PBEsol run on ordered Zr0.75Hf0.25O2 in Amm2 finished: lattice constant a = 3.579 Å, lattice parameter b = 7.155 Å, unit-cell edge length c = 10.33 Å, ρ = 7.285 g cm⁻³, mean nearest-neighbour distance = 2.071 Å, shortest bond length from O to its first coordination sphere = 2.061 Å
PBEsol+D3(BJ) run on zinc-blende InSb in F-43m finished: empirical-model Hv = 3.068 GPa, polycrystalline P-wave velocity = 3.566 km/s, polycrystalline transverse sound velocity = 1.860 km/s, θD from elastic constants = 192.3 K [experimental value: Knoop hardness 2.2 GPa (sphalerite, 25 g load), longitudinal speed of sound 3.7 km/s, transverse speed of sound 1.91 km/s (293 K), Debye temperature 203 K (referred to 0 K)]